First-principles data

| crystal | system | theory | remark | thermodynamic charge-state transition energy (+1/0) measured from the valence band top of 4H-SiC [eV] |
|---|---|---|---|---|
| hydrogen interstitial near the interface of nitrided SiO₂ on polar 4H-SiC surfaces | 4.9 Å into the 4H-SiC from interface 1, the Si face, (0001), of 4H-SiC against nitrided SiO2, bonded to 1 C + 1 Si at charge +1, bonded to 2 Si at charge -1 | r²SCAN | one site in one model; a metastable level in HSE06; the same calculation in HSE06 missed its lab check | 2.22 |